First-principles data

Q: What does PET-OMat-S (machine-learned potential) give for tetragonal MnHg (No. 123) (constrained to the PdHg lattice)?
A: The elastic constant C44 is 47.63 GPa, the Poisson's ratio (Hill average) is 0.345, the longitudinal speed of sound in a polycrystal is 3.053 km/s, the transverse speed of sound in a polycrystal is 1.484 km/s and the elastic Debye temperature is 189.1 K.

Task: estimate the MACE-MPA-0+D3(BJ) (machine-learned potential) result for rhombohedral ScLuO$_{3}$ (No. 155).
Answer: lowest optical phonon at the zone centre (negative if imaginary) 147.0 cm⁻¹